{"formula": "Mg15Si", "sg": "P-6m2", "case": "neutral Mg vacancy (site 3 of 5), 48-atom cell", "xc": "PBEsol", "remark": "doubtful", "DOS near E_F (about ±0.4 eV) [states/eV per atom]": 0.400}
{"formula": "AlB2-type yttrium diboride", "xc": "r2SCAN", "DOS near E_F (about ±0.4 eV) [states/eV per atom]": 0.290}
{"formula": "Rh₃NiGa₂", "sg": "P4/mmm", "xc": "LDA", "DOS near E_F (about ±0.4 eV) [states/eV per atom]": 0.937, "spin polarization near E_F [%]": -32.63, "largest atomic spin magnetic moment [Bohr magnetons]": 0.727}
{"formula": "Hf2ZrIrAu2Al3", "sg": "Amm2", "xc": "PBEsol", "DOS near E_F (about ±0.4 eV) [states/eV per atom]": 0.555}
{"formula": "Mn₂Co₃PtNi₂", "sg": "Cmmm", "xc": "PBEsol", "DOS near E_F (about ±0.4 eV) [states/eV per atom]": 1.406, "spin polarization near E_F [%]": 25.07, "shear modulus (VRH average) [GPa]": 119.8, "Hill-averaged Young's modulus [GPa]": 302.7, "highest zone-center phonon frequency of the computed cell [cm^-1]": 287.8, "largest atomic spin magnetic moment [Bohr magnetons]": 2.554}
{"formula": "ordered TaW₀.₂₅Mo₀.₇₅", "sg": "Pmmm", "case": "neutral Mo monovacancy (V_{Mo}) (site 1 of 2), 32-atom supercell", "xc": "r²SCAN+SOC", "DOS near E_F (about ±0.4 eV) [states/eV per atom]": 0.803}
{"formula": "BaNb4O6", "sg": "P4/mmm", "case": "Pb substituting for Nb (5-fold site), 6.25% Pb", "xc": "r2SCAN", "DOS near E_F (about ±0.4 eV) [states/eV per atom]": 0.218}
{"formula": "Hf₅Co₂Au", "sg": "I4/mcm", "case": "Cu-for-Au substitution (Cu_{Au}), substituted fraction x = 1/4", "xc": "AM05", "DOS near E_F (about ±0.4 eV) [states/eV per atom]": 1.002}
{"formula": "TaMnGa₂", "sg": "P4/mmm", "case": "neutral Ga-on-Mn antisite (Ga_{Mn}), 32-atom supercell", "xc": "PBEsol", "DOS near E_F (about ±0.4 eV) [states/eV per atom]": 0.518, "spin polarization near E_F [%]": -7.11, "net magnetic moment of the simulation cell (spin only) [Bohr magnetons]": 17.82, "largest atomic spin magnetic moment [Bohr magnetons]": 2.740}
{"formula": "ZrCr₂Al₄", "sg": "I4/mmm", "case": "neutral Al-on-Cr antisite (Al_{Cr}), 28-atom supercell", "xc": "r2SCAN", "DOS near E_F (about ±0.4 eV) [states/eV per atom]": 0.623}
{"formula": "Ca₃MgPd₈", "sg": "R3m", "case": "Hf-for-Ca substitution (Hf_{Ca}) (next to 3 Ca, 1 Mg and 12 Pd), substituted fraction x = 1/12", "xc": "HISS", "DOS near E_F (about ±0.4 eV) [states/eV per atom]": 0.359}
{"formula": "Mg2RhAl3", "sg": "R-3m", "case": "Ir substituting for Rh, 12.5% Ir", "xc": "HSE06", "DOS near E_F (about ±0.4 eV) [states/eV per atom]": 0.288}
{"formula": "Sc₃SiC", "sg": "Pm-3m", "case": "Ni-for-Si substitution (Ni_{Si}), substituted fraction x = 1/7", "xc": "r2SCAN", "DOS near E_F (about ±0.4 eV) [states/eV per atom]": 0.371}
{"formula": "Ti₃AlC", "sg": "R-3m", "case": "Nb-for-Al substitution (Nb_{Al}), substituted fraction x = 1/7", "xc": "r²SCAN+SOC", "DOS near E_F (about ±0.4 eV) [states/eV per atom]": 0.598}
{"formula": "Cr3Si-type Mo₃Sn", "xc": "LDA", "DOS near E_F (about ±0.4 eV) [states/eV per atom]": 0.592}
{"formula": "Ba2YZrO6", "sg": "C2/m", "xc": "AM05", "DOS near E_F (about ±0.4 eV) [states/eV per atom]": 0.918}
{"formula": "HfNi₄Au", "sg": "F-43m", "case": "neutral Ni monovacancy (V_{Ni}), 24-atom supercell", "xc": "N12", "DOS near E_F (about ±0.4 eV) [states/eV per atom]": 0.823}
{"formula": "TaW3S3Se5", "sg": "Pm", "xc": "r²SCAN+D3(BJ)", "DOS near E_F (about ±0.4 eV) [states/eV per atom]": 0.280}
{"formula": "ordered Hf₀.₈₇₅Zr₀.₁₂₅Si", "sg": "Cm", "xc": "MS-PBEl", "DOS near E_F (about ±0.4 eV) [states/eV per atom]": 0.268}
{"formula": "Mg₄In₃", "sg": "P6₃/m", "case": "Cu-for-Mg substitution (Cu_{Mg}) (next to 9 In and 3 Mg), substituted fraction x = 1/16", "xc": "HSE06", "DOS near E_F (about ±0.4 eV) [states/eV per atom]": 0.350}
{"formula": "Heusler MnCo2Si", "sg": "Fm-3m", "case": "Au substituting for Co, 1 in 16", "xc": "r2SCAN", "DOS near E_F (about ±0.4 eV) [states/eV per atom]": 0.247, "spin polarization near E_F [%]": 91.17, "net magnetic moment of the simulation cell (spin only) [Bohr magnetons]": 42, "largest atomic spin magnetic moment [Bohr magnetons]": 3.300}
{"formula": "Sc₃Si₅", "sg": "P31m", "case": "neutral Si interstitial (Siᵢ), 24-atom supercell", "xc": "HSEsol", "remark": "doubtful: the average over energy may be far from the value at the Fermi level itself, and can even change the other way", "DOS near E_F (about ±0.4 eV) [states/eV per atom]": 0.338}
{"formula": "La₆IrCoPt₂", "sg": "R3", "case": "Ca-for-La substitution (Ca_{La}) (site 2 of 2), substituted fraction x = 1/24", "xc": "vdW-DF2", "DOS near E_F (about ±0.4 eV) [states/eV per atom]": 0.796}
{"formula": "Zr5P2S4", "sg": "R-3m", "case": "C substituting for P, 1 in 6", "xc": "r2SCAN", "DOS near E_F (about ±0.4 eV) [states/eV per atom]": 0.351}
{"formula": "Ti₅Ru₈Al₃", "sg": "P2/m", "xc": "SG4", "DOS near E_F (about ±0.4 eV) [states/eV per atom]": 0.481}
{"formula": "HfZr2N", "sg": "Cmc21", "case": "neutral N vacancy, 32-atom cell", "xc": "r2SCAN", "DOS near E_F (about ±0.4 eV) [states/eV per atom]": 0.640}
{"formula": "CoAl₄", "sg": "I4/mmm", "case": "neutral C at an interstitial site (Cᵢ), 25-atom supercell", "xc": "PBEsol", "DOS near E_F (about ±0.4 eV) [states/eV per atom]": 0.418}
{"formula": "Ta₃WIr₄", "sg": "Pmmm", "case": "Pt-for-Ir substitution (Pt_{Ir}) (next to 4 Ir, 6 Ta and 2 W), substituted fraction x = 1/16", "xc": "HSE06", "DOS near E_F (about ±0.4 eV) [states/eV per atom]": 0.462}
{"formula": "MoWRe₂S₄Te₄", "sg": "Cm", "xc": "rVV10", "DOS near E_F (about ±0.4 eV) [states/eV per atom]": 0.282, "mixing energy relative to MoReS₂Te₂ and WReS₂Te₂ in the Cm structure [meV/atom]": 0.492}
{"formula": "Fe₃CoNi₁₂", "sg": "P4/mmm", "xc": "r2SCAN", "DOS near E_F (about ±0.4 eV) [states/eV per atom]": 0.729, "spin polarization near E_F [%]": -62.50, "largest atomic spin magnetic moment [Bohr magnetons]": 3.200}
{"formula": "CoRuCu16", "sg": "C2/m", "xc": "HSE06", "DOS near E_F (about ±0.4 eV) [states/eV per atom]": 0.273, "spin polarization near E_F [%]": -14.09, "largest atomic spin magnetic moment [Bohr magnetons]": 1.982}
{"formula": "Mo2SiGe3", "sg": "Cm", "case": "neutral Si vacancy, 36-atom cell", "xc": "r²SCAN+SOC", "DOS near E_F (about ±0.4 eV) [states/eV per atom]": 0.361}